Computed values

A Ti interstitial defect (Ti_i) in 4H-carborundum [P6_3mc] (4H polytype, charge 0, spin 1, about Cs symmetry, nucleus: C with 4 Si at 1.83 to 1.98 Å and 1 Ti at 2.13 Å, 2.13 Å from the atom with the most spin) was studied in PBEsol on HSE06 geometries (remark: the ground state is unsure), where its carbon-13 contact hyperfine coupling equals -3.29 MHz, its dipolar ¹³C hyperfine coupling constant T (A∥ = a_iso + 2T) equals -1.88 MHz and its integrated spin magnetization in the atom's Voronoi volume equals 0.126 electrons.